Computed values

Compound	Symmetry	Functional	Result	experiment
PtAl	Pnma	rMS-RPBEl	formation energy -1.0 eV per atom	PtAl (P213): formation enthalpy -47.95 kcal/mol (298 K)
ordered LiCl0.5I0.5	I-42d	GW (G₀W₀@r²SCAN)	calculated band gap 7.0 eV	-